formula; symmetry; theory; result; expt.
Be2SnPbP4; #82; DFT (PBEsol); "G_Hill 47.28 GPa; VRH Young's modulus 117.0 GPa; elastic constant C11 118.7 GPa; elastic constant C12 53.17 GPa; elastic constant C13 51.10 GPa; elastic constant C33 119.3 GPa"; -
V4GePN2; #187; PET-OMat-S (machine-learned potential); "G_Hill 96.13 GPa; VRH Young's modulus 246.4 GPa; elastic constant C11 284.4 GPa; elastic constant C12 122.7 GPa; elastic constant C13 139.5 GPa; elastic constant C33 326.3 GPa"; -
Cs2PtS2; Immm; MACE-MPA-0+D3(BJ) (machine-learned potential); "G_Hill 16.83 GPa; VRH Young's modulus 43.49 GPa; Hill-averaged Poisson ratio 0.292; longitudinal acoustic velocity (polycrystalline average) 3.052 km/s; transverse elastic wave velocity in the polycrystal 1.655 km/s; θD from elastic constants 180.3 K"; -
rock salt tin selenide; -; PET-OMAD-S (machine-learned potential); "G_Hill 22.42 GPa; VRH Young's modulus 59.40 GPa; elastic constant C11 136.4 GPa; elastic constant C12 16.61 GPa; elastic constant C44 9.94 GPa; Hill-averaged Poisson ratio 0.325"; "SnSe (Pnma): shear modulus = 9.7 GPa (ultrasonic pulse echo); SnSe (α, Pnma): Young's modulus = 39 GPa, Poisson's ratio = 0.22"